{"formula": "MoBr₂ adsorbate on the Si termination of hexagonal MoSi₂(101̄1)", "xc": "rev-vdW-DF2", "remark": "some starts fell apart, so it may be short-lived", "minimum adsorbate–surface Mo–Si distance [angstrom]": 2.31, "minimum Mo-Mo bond length between adsorbate and surface [angstrom]": 2.63, "minimum adsorbate–surface Br–Si distance [angstrom]": 2.35, "maximum Mo-Br bond length within the adsorbate [angstrom]": 2.90}